Q: What does PBEsol give for substitutional boron on the carbon site (B_C) (site 1 of 2) in HfZr4C2N3 (Cm) (1 out of 6)?
A: The ΔE_sub is 1.08 eV.

Task: estimate the WC result for PdPtGe2 (Pmn21) (remark: doubtful: it includes the strain energy of another functional's geometry).
Answer: PtGe–PdGe mixing energy (Pnma endmembers as reference) -12.61 meV atom⁻¹

Q: What does MACE-MPA-0 (machine-learned potential) give for the (0001) surface of α-quartz SiO2 (P3221) (7.3 Å film)?
A: The surface energy γ is 2.20 J m⁻².
Experimentally, SiO2 (quartz, P3121) has a mean surface energy of 0.78 J/m² (powder).

Task: estimate the PBEsol result for ZnHfO3 (R3c).
Answer: average electronic part of the relative permittivity 4.762, isotropically averaged refractive index n(λ → ∞) 2.182 and birefringence (ne − no) -0.027

Q: What does PBE give for the (110) surface of rock-salt TaC (Fm-3m) (4.8 Å film)?
A: The average nearest-neighbor distance is 2.186 angstrom, the slab thickness between the outermost nuclei is 3.185 angstrom and the min. internuclear distance is 2.129 angstrom.

Task: estimate the HSE06 result for a (11-20) slab of MgZnPI (P3m1) (6.4 Å thin film).
Answer: computed smallest direct gap 2.499 eV

Task: estimate the HSE06+D3(BJ)-ATM result for neutral hydrogen at an interstitial site (H_i) in K6Si2O7 (P21/c) (30-atom supercell).
Answer: computed width of the largest electronic gap close to EF 3.822 eV, computed gap between the highest occupied and lowest unoccupied levels 0.895 eV, total spin magnetic moment of the cell 1 μ_B and largest local magnetic moment (spin contribution) 0.073 μ_B

Task: estimate the PBE result for Hg substituting for Al (site 3 of 3) in D023 ZrAl3 (I4/mmm) (16.7% Hg).
Answer: DOS within ~0.4 eV of EF 0.337 states/eV per atom

Task: estimate the PBEsol+D3(BJ) result for a (10-10) slab of Ga5AlN6 (P31m) (9.5 Å thin film) (remark: doubtful: it includes the strain energy of another functional's geometry).
Answer: surface energy γ 2.36 J m⁻²

Q: What does optB88-vdW give for a neutral missing selenium atom (V_Se) (next to 3 Ta) in TaWSe4 (P-6m2) (24-site supercell, all Δμ = 0 relative to the elemental phases) (remark: doubtful: it includes the strain energy of another functional's geometry)?
A: The E_f is 2.51 eV.

Task: estimate the PBEsol result for a (0001) slab of D019 YAl3 (4.6 Å thin film).
Answer: surface energy γ 1.27 J m⁻²

Q: What does LDA give for PdRuIrNiSi8 (P2/m)?
A: The DOS within ~0.4 eV of EF is 0.289 states/eV per atom.

Task: estimate the r2SCAN result for a (11-20) slab of Cd4S3Te (R-3m) (3.9 Å thin film).
Answer: average nearest-neighbor distance 2.522 angstrom, slab thickness between the outermost nuclei 3.015 angstrom and min. internuclear distance 2.467 angstrom

Q: What does PET-MAD-S 1.6 (machine-learned potential) give for substitutional copper on the lithium site (Cu_Li) (site 2 of 6) in Li3Mg2 (P3m1) (1 out of 24)?
A: The ΔE_sub is 0.63 eV.

Q: What does ADP (force field) give for the (110) surface of Cr (Im-3m) (8.0 Å film)?
A: The surface energy γ is 2.19 J m⁻².
In the lab, Cr (Im-3m) shows a mean surface energy of 2.3 J/m² (solid at melting point).

Q: What does r2SCAN give for a neutral Mg interstitial in MgTiO3 (P-1) (30-atom cell)?
A: The maximum host-atom displacement is 0.752 angstrom.